Simulation summary

## (110) ζ-Fe2N-type CV₂ surface, 3.5 Å thin film
DFT (LDA) results
density of states within about 0.2 eV of the Fermi energy: 0.915 states/eV per atom

## NbSnS3Se (P3m1), As substituting for S (site 6 of 6), 1 in 18
HSE06+D3(BJ) results
density of states within about 0.4 eV of the Fermi energy: 0.263 states/eV per atom

## beta-BaV₂P₄O₁₄, S_{O} (site 5 of 7), 1-in-28 replacement
DFT-PBEsol results
unit-cell parameter a: 6.296 Å
b-axis lattice constant: 6.306 Å
c-axis length: 7.956 Å
average distance from the dopant site to its nearest neighbor: 2.006 Å
relative change in mean atomic volume: 3.142 %

## Ta4BP (I422)
SCAN+rVV10 results
density of states within about 0.4 eV of the Fermi energy: 0.449 states/eV per atom

## Sn2S3Se, Sb substituting for Se in a sheet, 1 in 6
HISS results
remark: doubtful
ionization potential: 6.8 eV

## 2H-WS2 (P63/mmc)
HSE06+D3(BJ) results
theoretical largest E_g near the Fermi energy: 1.561 eV
theoretical occupied-unoccupied gap: 1.561 eV
measured: band gap 1.35 eV (indirect, bulk)

## Ni2SiO4 (Fd-3m), Ti substituting for Si, 1 in 4
r2SCAN+rVV10 results
substitutional energy: -0.9 eV

## In₂SiS₂Se (#2), sheet, 2-layer
rVV10 results
harmonic mean of the directional hole effective masses: 1.387 m_0

## Mg₅Sc₃ (#65), Mn_{Sc} (14-fold site), 1-in-12 replacement
DFT-HSE06 results
density of states within about 0.4 eV of the Fermi energy: 0.594 states/eV per atom
spin polarization ratio near the Fermi energy: 0.59 %
largest single-site spin moment (m_max): 4.640 μB

## Sc₄ZrAg₅ (#123)
DFT-r2SCAN results
unit-cell parameter a: 3.371 Å
c-axis length: 17.55 Å
density: 6.747 g/cm^3
average nearest-neighbor distance ⟨d_NN⟩: 2.949 Å
minimum interatomic distance: 2.929 Å

## Sr2CaPt7Si2 (C2/m), neutral Sr vacancy, 36-atom cell
DFT-HSE06 results
density of states within about 0.4 eV of the Fermi energy: 0.270 states/eV per atom

## MnFe14Zn (Cmmm)
r2SCAN+rVV10 results
density of states within about 0.4 eV of the Fermi energy: 0.750 states/eV per atom
spin polarization ratio near the Fermi energy: -55.05 %
largest single-site spin moment (m_max): 3.265 μB

## (101) RhIn₂ surface (#140), 6.4 Å thin film
DFT-PBEsol results
remark: doubtful: the cells may differ in a second way, such as a distortion that only some of them made, so their differences needn't come from the stated change
density of states within about 0.2 eV of the Fermi energy: 0.586 states/eV per atom

## BaCaCdAs2 (Cmc21), (100) surface, 4.4 Å film
HISS results
remark: doubtful: it includes the strain energy of another functional's geometry
specific surface energy: 0.7 J/m^2

## TiB (Cmcm), (100) surface, 8.1 Å film
HSEsol results
theoretical band gap: 0.0 eV
measured: bulk TiB (Pnma): band gap 0 eV (a metal, no gap)

## (0001) Ir₂In₃ surface (#164), 11.0 Å thin film
DFT-HSE06 results
density of states within about 0.2 eV of the Fermi energy: 0.453 states/eV per atom